[DFT-r2SCAN] TiAl (space group P4/mmm), free-standing 1.83 nm thick (110) film, indices of the four-atom cell, 13 atomic layers, both faces Al-terminated, 300 K, current along [001] (remark: not checked against measurements; magnetic here, unlike the bulk, perhaps spuriously; functionals differ widely on its moments): ballistic conductance per unit width = 12.3 G₀/nm, area-specific ballistic conductance G_bal/A = 0.523 ×10¹⁵ S/m², ballistic conductance per area normalized to the bulk value = 0.735, conductivity relative to bulk at the same constant relaxation time = 0.717, ratio of majority-spin to total ballistic conductance = 50 %
[PBEsol on rescaled r²SCAN geometries] Ru2Al3 (space group I4/mmm), freestanding 1.26 nm thick membrane with (101) surface orientation, made, 21 atomic planes, both surfaces truncated at the Al plane 0.58 Å above the next Al plane, current in the [010] direction at 300 K (remark: not checked against measurements): ballistic conductance per unit width = 8.55 G₀/nm, area-specific ballistic conductance G_bal/A = 0.525 ×10¹⁵ S/m², ballistic conductance per area normalized to the bulk value = 1.07, conductivity relative to bulk at the same constant relaxation time = 0.779
[PBEsol on rescaled r²SCAN geometries] niobium (Nb) (space group Im-3m), freestanding 3.99 nm thick membrane with (110) surface orientation, made, 17 atomic layers thick, [001] transport direction, T = 300 K (remark: not checked against measurements; a lower magnetic state may have been missed): conductance per unit width in the ballistic limit (Fermi energy shifted by -0.2 eV) = 100 G₀/nm, conductance per unit width in the ballistic limit (Fermi energy shifted by -0.1 eV) = 96.8 G₀/nm, conductance per unit width in the ballistic limit (Fermi energy shifted by +0.1 eV) = 83.8 G₀/nm, conductance per unit width in the ballistic limit (Fermi energy shifted by +0.2 eV) = 77.6 G₀/nm
[PBEsol + non-self-consistent spin-orbit coupling] platinum (Pt) (space group Fm-3m), freestanding 0.68 nm thick membrane with (111) surface orientation, made, thickness: 3 atomic layers, top-side adsorbate: ordered Cl at 7.5 atoms/nm², temperature: 300 K, transport direction: [1-21] (remark: not checked against measurements; the adsorbed atoms are so close that they probably repel and overlap): conductance per unit width in the ballistic limit (Fermi energy shifted by -0.2 eV) = 12.1 G₀/nm, conductance per unit width in the ballistic limit (Fermi energy shifted by -0.1 eV) = 12.4 G₀/nm, conductance per unit width in the ballistic limit (Fermi energy shifted by +0.1 eV) = 11.6 G₀/nm, conductance per unit width in the ballistic limit (Fermi energy shifted by +0.2 eV) = 10.8 G₀/nm
[PBEsol + non-self-consistent spin-orbit coupling on rescaled r²SCAN geometries] TaSi2 (space group P6222), free-standing 1.31 nm thick (0001) film, 6 atomic layers, 300 K, current along [10-10] (remark: not checked against measurements): ballistic conductance per unit width = 8.46 G₀/nm, area-specific ballistic conductance G_bal/A = 0.501 ×10¹⁵ S/m², ballistic conductance per area normalized to the bulk value = 1.40, conductivity relative to bulk at the same constant relaxation time = 0.956
[RPBE on rescaled r²SCAN geometries] TaC (space group Fm-3m), free-standing 0.67 nm thick (100) film, 3 atomic layers, 300 K, current along [011] (remark: not checked against measurements): conductance per unit width in the ballistic limit (Fermi energy shifted by -0.2 eV) = 7.87 G₀/nm, conductance per unit width in the ballistic limit (Fermi energy shifted by -0.1 eV) = 8.27 G₀/nm, conductance per unit width in the ballistic limit (Fermi energy shifted by +0.1 eV) = 8.82 G₀/nm, conductance per unit width in the ballistic limit (Fermi energy shifted by +0.2 eV) = 9.03 G₀/nm
[RPBE on rescaled r²SCAN geometries] purple plague (AuAl2) (space group Fm-3m), freestanding 3.12 nm thick membrane with (111) surface orientation, made, 27 atomic planes, Al termination top and bottom, bulk-truncated d_12(Al–Au) = 0.87 Å, 300 K, I ∥ [1-21] (remark: not checked against measurements): conductance per unit width in the ballistic limit (Fermi energy shifted by -0.2 eV) = 23.9 G₀/nm, conductance per unit width in the ballistic limit (Fermi energy shifted by -0.1 eV) = 23.0 G₀/nm, conductance per unit width in the ballistic limit (Fermi energy shifted by +0.1 eV) = 22.5 G₀/nm, conductance per unit width in the ballistic limit (Fermi energy shifted by +0.2 eV) = 22.2 G₀/nm
[DFT-r2SCAN] tantalum arsenide (TaAs) (space group I4_1md), freestanding 1.17 nm thick membrane with (001) surface orientation, made, asymmetric slab of 8 atomic layers, ordered F adlayer (8.4 atoms/nm²) on the Ta-terminated top surface, 300 K, transport along the higher-conductivity in-plane <100> direction (remark: not checked against measurements): conductance per unit width in the ballistic limit (Fermi energy shifted by -0.2 eV) = 7.03 G₀/nm, conductance per unit width in the ballistic limit (Fermi energy shifted by -0.1 eV) = 6.53 G₀/nm, conductance per unit width in the ballistic limit (Fermi energy shifted by +0.1 eV) = 5.03 G₀/nm, conductance per unit width in the ballistic limit (Fermi energy shifted by +0.2 eV) = 4.09 G₀/nm
[RPBE on rescaled r²SCAN geometries] tungsten carbide (WC) (space group P-6m2), freestanding 0.71 nm thick membrane with (0001) surface orientation, made, 5 atomic layers thick, W-terminated top and bottom, top side covered with 6.8 ordered H adatoms per nm², current in the [11-20] direction at 300 K (remark: not checked against measurements): conductance per unit width in the ballistic limit (Fermi energy shifted by -0.2 eV) = 5.31 G₀/nm, conductance per unit width in the ballistic limit (Fermi energy shifted by -0.1 eV) = 5.87 G₀/nm, conductance per unit width in the ballistic limit (Fermi energy shifted by +0.1 eV) = 6.24 G₀/nm, conductance per unit width in the ballistic limit (Fermi energy shifted by +0.2 eV) = 5.83 G₀/nm
[PBEsol on rescaled r²SCAN geometries] Os (space group P63/mmc), free-standing 0.65 nm thick (0001) film, 3 atomic layers, with 7.7 O atoms/nm² adsorbed in an ordered layer on the top face, 300 K, current along [11-20] (remark: not checked against measurements): conductance per unit width in the ballistic limit (Fermi energy shifted by -0.2 eV) = 7.69 G₀/nm, conductance per unit width in the ballistic limit (Fermi energy shifted by -0.1 eV) = 7.71 G₀/nm, conductance per unit width in the ballistic limit (Fermi energy shifted by +0.1 eV) = 8.00 G₀/nm, conductance per unit width in the ballistic limit (Fermi energy shifted by +0.2 eV) = 7.15 G₀/nm
[DFT-r2SCAN] Os2Al3 (space group I4/mmm), free-standing 1.32 nm thick (110) film, 6 atomic layers, 300 K, current along [1-10] (remark: not checked against measurements): conductance per unit width in the ballistic limit (Fermi energy shifted by -0.2 eV) = 11.0 G₀/nm, conductance per unit width in the ballistic limit (Fermi energy shifted by -0.1 eV) = 11.0 G₀/nm, conductance per unit width in the ballistic limit (Fermi energy shifted by +0.1 eV) = 8.08 G₀/nm, conductance per unit width in the ballistic limit (Fermi energy shifted by +0.2 eV) = 6.47 G₀/nm
[DFT-r2SCAN] OsAl (space group Pm-3m), freestanding 1.06 nm thick membrane with (110) surface orientation, made, 5 atomic layers thick, [001] transport direction, T = 300 K (remark: not checked against measurements): ballistic conductance per unit width = 15.5 G₀/nm, area-specific ballistic conductance G_bal/A = 1.14 ×10¹⁵ S/m², ballistic conductance per area normalized to the bulk value = 0.903, conductivity relative to bulk at the same constant relaxation time = 0.650
[RPBE on rescaled r²SCAN geometries] hafnium nitride (HfN) (space group Fm-3m), freestanding 1.13 nm thick membrane with (100) surface orientation, made, 5 atomic layers thick, [001] transport direction, T = 300 K (remark: not checked against measurements): ballistic conductance per unit width = 12.9 G₀/nm, area-specific ballistic conductance G_bal/A = 0.876 ×10¹⁵ S/m², ballistic conductance per area normalized to the bulk value = 0.841, conductivity relative to bulk at the same constant relaxation time = 0.707
[PBEsol on rescaled r²SCAN geometries] copper dialuminide (CuAl2) (space group I4/mcm), freestanding 1.12 nm thick membrane with (101) surface orientation, made, atomic layers: 18, termination: Al on Cu (both surfaces), as-cut outer layer spacing: 0.34 Å, adsorbate: Cl (ordered, top surface), coverage: 4.3 atoms/nm², temperature: 300 K, current direction: [010] (remark: not checked against measurements): conductance per unit width in the ballistic limit (Fermi energy shifted by -0.2 eV) = 8.79 G₀/nm, conductance per unit width in the ballistic limit (Fermi energy shifted by -0.1 eV) = 7.88 G₀/nm, conductance per unit width in the ballistic limit (Fermi energy shifted by +0.1 eV) = 7.40 G₀/nm, conductance per unit width in the ballistic limit (Fermi energy shifted by +0.2 eV) = 7.41 G₀/nm
[RPBE on rescaled r²SCAN geometries] MoSi2 (space group I4/mmm), free-standing 2.27 nm thick (110) film, 10 atomic layers, 300 K, current along [1-10] (remark: not checked against measurements): ballistic conductance per unit width = 7.82 G₀/nm, area-specific ballistic conductance G_bal/A = 0.265 ×10¹⁵ S/m², ballistic conductance per area normalized to the bulk value = 2.29, conductivity relative to bulk at the same constant relaxation time = 1.39
[RPBE on rescaled r²SCAN geometries] ruthenium aluminide (RuAl) (space group Pm-3m), freestanding 1.12 nm thick membrane with (111) surface orientation, made, 13 atomic layers thick, Al-terminated top and bottom, top side covered with 6.5 ordered F adatoms per nm², current in the [1-21] direction at 300 K (remark: not checked against measurements): conductance per unit width in the ballistic limit (Fermi energy shifted by -0.2 eV) = 12.3 G₀/nm, conductance per unit width in the ballistic limit (Fermi energy shifted by -0.1 eV) = 11.6 G₀/nm, conductance per unit width in the ballistic limit (Fermi energy shifted by +0.1 eV) = 9.87 G₀/nm, conductance per unit width in the ballistic limit (Fermi energy shifted by +0.2 eV) = 8.36 G₀/nm